[DFT (LDA)] tetragonal AgAuGa2Se4 [I-4, #82], cadmium substitutional on gallium (site 1 of 2), sublattice concentration 1/10 (remark: doubtful: it includes the strain energy of another functional's geometry): substitution energy E_sub = 0.81 eV
[hybrid DFT (HSE06)] Ge4Si3 [Cm], Al substituting for Ge (site 6 of 8), 1 in 24 (remark: doubtful: it includes the strain energy of another functional's geometry): substitution energy E_sub = 0.70 eV
[DFT (PBEsol)] Y3Pd2Zn [P-3m1]: atomic volume = 21.1 Å³/atom
[hybrid DFT (HSE06)] orthorhombic Ti3Co(100) surface [Imm2, #44], 7.1 Å slab: workfunction = 3.61 eV
[hybrid DFT (HSE06)] Ge5S2SeTe2 [Cm] (remark: doubtful: it includes the strain energy of another functional's geometry): heat of formation = -0.07 eV per atom
[DSH] monoclinic ordered In0.75Al0.25As [Cm, #8], iron substitutional on aluminum (site 2 of 2), sublattice concentration 1/6: calculated maximum gap around the Fermi energy = 0.961 eV, calculated energy gap between occupied and unoccupied states = 0.961 eV, cell spin magnetic moment = 5 μB, highest spin moment of any atom = 4.258 μB
[hybrid DFT (HSE06)] monoclinic Pd6Au5Ag(001) surface [P2/m, #10], 13.7 Å slab: workfunction = 5.35 eV
[HSE06+D3] rhombohedral MgPSe3 [R-3, #148], 2D slab, 1-layer slab: cleaving energy = 0.20 J m-2
[DFT (r2SCAN)] cubic RhPdCuIn [F-43m, #216]: density of states N(E) averaged over approximately EF ± 0.4 eV = 0.312 states/eV per atom
[hybrid DFT (HSE06)] monoclinic NaAg11Sb4O16 [P2, #3]: atomic volume = 14.0 Å³/atom
[DFT (LDA)] rhombohedral Ra2AsI [R-3m, #166]: calculated energy gap = 1.06 eV
[WC] trigonal Y2RhGa6 [P-3, #147]: density of states N(E) averaged over approximately EF ± 0.4 eV = 0.552 states/eV per atom
[DFT (LDA)] Mn3CrPt12 [Im-3m]: density of states N(E) averaged over approximately EF ± 0.4 eV = 0.934 states/eV per atom, spin polarization near EF = 48.42 %, Voigt–Reuss–Hill shear modulus = 106.6 GPa, VRH Young's modulus = 283.0 GPa, highest zone-center phonon frequency of the computed cell = 215.7 1/cm, highest spin moment of any atom = 3.628 μB
[r²SCAN+D3(BJ)-ATM] orthorhombic SrNbO3(001) surface, 8.5 Å slab: density of states N(E) averaged over approximately EF ± 0.2 eV = 0.405 states/eV per atom
[HSE12] ordered GeS0.5Te0.5, 2D slab (remark: doubtful): electron affinity χ = 3.30 eV
[DFT (PBEsol)] Sc4ZrAg5 [P4/mmm], (101) surface, 9.9 Å film: density of states N(E) averaged over approximately EF ± 0.2 eV = 1.188 states/eV per atom